Relaxed structures from a DFT study of Cr on Zn's site in ZnSe (F-43m)

They can include metastable forms and reference structures, such as a clean host or a free molecule. Learned potentials proposed many of the starting structures, and made any amorphous part.

A periodic cell (CrSe108Zn107, net moment 4 μB), relaxed in HSE06:
216
Lattice="0 16.9995 0 -16.9995 0 0 0 0 16.9995" pbc="T T T"
Cr -16.997 0.001 -0.001
Zn -11.353 0 0
Zn -5.647 0 0
Zn -14.19 2.842 0.013
Zn -8.5 2.826 0
Zn -11.331 5.664 0.001
Zn -5.667 5.663 -0.002
Zn 0 5.676 0
Zn -14.162 8.5 0
Zn -8.5 8.5 0
Zn -2.837 8.5 0
Zn -11.332 11.336 -0.002
Zn -5.668 11.336 0.001
Zn 0 11.324 0
Zn -8.5 14.173 0
Zn -2.81 14.158 0.015
Se -9.925 1.413 1.412
Se -4.214 1.41 1.41
Se -7.077 4.24 1.415
Se -12.752 4.253 1.417
Se -1.42 4.268 1.422
Se -15.581 7.088 1.418
Se -9.911 7.079 1.415
Se -4.258 7.087 1.415
Se -12.742 9.913 1.415
Se -7.089 9.921 1.416
Se -1.419 9.913 1.418
Se -15.58 12.733 1.421
Se -4.248 12.747 1.418
Se -9.923 12.76 1.415
Se -12.786 15.591 1.409
Se -7.075 15.587 1.412
Se -15.617 1.488 1.484
Se -1.385 15.514 1.485
Zn -14.192 0.015 2.84
Zn -8.5 0 2.826
Zn -11.337 2.832 2.831
Zn -5.648 2.822 2.822
Zn -14.164 5.673 2.835
Zn -8.495 5.659 2.83
Zn -2.843 5.677 2.835
Zn -11.325 8.497 2.832
Zn -5.675 8.502 2.832
Zn 0 8.5 2.837
Zn -14.157 11.323 2.835
Zn -8.505 11.341 2.83
Zn -2.837 11.327 2.836
Zn -11.353 14.178 2.822
Zn -5.663 14.168 2.832
Zn -2.81 16.985 2.842
Zn -0.025 2.894 2.894
Zn -16.978 14.106 2.893
Se -7.077 1.415 4.239
Se -9.915 4.246 4.245
Se -4.251 4.25 4.249
Se -7.086 7.081 4.248
Se -9.914 9.919 4.248
Se -12.749 12.75 4.249
Se -7.085 12.754 4.246
Se -9.923 15.585 4.239
Se -12.754 1.418 4.251
Se -1.421 1.422 4.268
Se -15.576 4.282 4.282
Se -12.742 7.085 4.25
Se -1.421 7.088 4.253
Se -15.579 9.912 4.253
Se -4.258 9.915 4.251
Se -1.425 12.717 4.282
Se -15.58 15.578 4.267
Se -4.248 15.582 4.253
Zn -11.332 0.002 5.663
Zn -5.668 -0.001 5.664
Zn 0 0 5.675
Zn -14.164 2.836 5.673
Zn -8.495 2.83 5.658
Zn -2.843 2.835 5.677
Zn -11.327 5.665 5.664
Zn -5.67 5.665 5.665
Zn -0.007 5.686 5.686
Zn -14.159 8.499 5.667
Zn -8.5 8.5 5.665
Zn -2.841 8.501 5.668
Zn -16.993 11.314 5.686
Zn -11.33 11.335 5.664
Zn -5.673 11.335 5.665
Zn -14.157 14.164 5.676
Zn -8.505 14.17 5.658
Zn -2.837 14.164 5.673
Se -15.581 1.419 7.087
Se -9.912 1.416 7.078
Se -4.258 1.416 7.087
Se -7.086 4.248 7.081
Se -12.742 4.251 7.084
Se -1.421 4.254 7.087
Se -15.576 7.091 7.09
Se -9.914 7.083 7.082
Se -4.256 7.082 7.082
Se -12.743 9.917 7.082
Se -7.086 9.917 7.082
Se -1.424 9.909 7.091
Se -15.579 12.746 7.087
Se -4.258 12.749 7.085
Se -9.914 12.752 7.081
Se -12.742 15.584 7.087
Se -7.089 15.584 7.078
Se -1.419 15.581 7.087
Zn -14.162 0 8.5
Zn -8.5 0 8.5
Zn -2.837 0 8.5
Zn -11.325 2.833 8.497
Zn -5.675 2.832 8.503
Zn 0 2.837 8.5
Zn -14.159 5.668 8.499
Zn -8.5 5.665 8.5
Zn -2.841 5.667 8.501
Zn -11.329 8.5 8.5
Zn -5.671 8.5 8.5
Zn 0 8.5 8.5
Zn -14.159 11.332 8.5
Zn -8.5 11.335 8.5
Zn -2.841 11.332 8.499
Zn -11.325 14.167 8.502
Zn -5.675 14.167 8.497
Zn 0 14.162 8.499
Se -12.741 1.416 9.912
Se -7.088 1.416 9.922
Se -1.419 1.419 9.912
Se -9.913 4.248 9.918
Se -15.579 4.254 9.911
Se -4.258 4.251 9.915
Se -12.743 7.083 9.917
Se -7.085 7.083 9.917
Se -1.423 7.091 9.909
Se -15.576 9.909 9.909
Se -9.914 9.917 9.917
Se -4.256 9.917 9.917
Se -12.742 12.749 9.914
Se -1.421 12.746 9.912
Se -7.086 12.752 9.918
Se -15.581 15.581 9.912
Se -9.911 15.584 9.921
Se -4.258 15.584 9.912
Zn -11.331 -0.001 11.335
Zn -5.667 0.002 11.337
Zn 0 0 11.324
Zn -14.157 2.836 11.322
Zn -8.505 2.83 11.341
Zn -2.836 2.836 11.327
Zn -16.993 5.686 11.314
Zn -11.329 5.665 11.335
Zn -5.672 5.665 11.335
Zn -14.159 8.501 11.332
Zn -8.5 8.5 11.334
Zn -2.841 8.499 11.332
Zn -11.327 11.335 11.335
Zn -5.67 11.335 11.335
Zn -0.007 11.314 11.314
Zn -14.164 14.164 11.326
Zn -8.495 14.17 11.341
Zn -2.843 14.164 11.322
Se -15.579 1.422 12.731
Se -4.245 1.417 12.749
Se -12.748 4.25 12.75
Se -1.423 4.281 12.718
Se -15.579 7.088 12.746
Se -4.258 7.085 12.749
Se -12.742 9.915 12.749
Se -1.421 9.912 12.746
Se -15.576 12.718 12.717
Se -4.251 12.75 12.75
Se -12.752 15.582 12.746
Se -1.42 15.578 12.731
Se -9.922 1.415 12.76
Se -7.084 4.246 12.754
Se -9.913 7.081 12.751
Se -7.086 9.919 12.751
Se -9.915 12.754 12.754
Se -7.077 15.585 12.76
Zn -16.974 2.893 14.106
Zn -0.025 14.105 14.106
Zn -8.5 0 14.173
Zn -2.807 0.013 14.16
Zn -11.352 2.823 14.177
Zn -5.662 2.831 14.168
Zn -14.157 5.677 14.164
Zn -8.505 5.659 14.17
Zn -2.836 5.672 14.164
Zn -11.325 8.503 14.167
Zn -5.675 8.497 14.167
Zn 0 8.5 14.162
Zn -14.164 11.327 14.164
Zn -8.495 11.341 14.17
Zn -2.843 11.323 14.164
Zn -11.337 14.168 14.168
Zn -5.648 14.177 14.177
Zn -14.19 16.986 14.157
Se -1.378 1.483 15.516
Se -15.617 15.516 15.511
Se -12.785 1.41 15.589
Se -7.075 1.413 15.587
Se -9.922 4.24 15.584
Se -15.579 4.269 15.577
Se -4.245 4.25 15.582
Se -12.741 7.088 15.583
Se -7.088 7.078 15.584
Se -1.419 7.087 15.581
Se -15.581 9.913 15.581
Se -9.912 9.922 15.584
Se -4.258 9.912 15.584
Se -12.754 12.749 15.582
Se -1.421 12.732 15.578
Se -7.077 12.76 15.584
Se -9.925 15.587 15.587
Se -4.214 15.59 15.59
Zn -2.807 2.839 16.987
Zn -14.192 14.159 16.985
